| Compound | Space group | Functional | Energy of mixing from Al2CO and Al2CS in the R3m structure [meV/atom] |
|---|---|---|---|
| Al4C2SO | Pm | DFT (PBEsol) | 22.83 |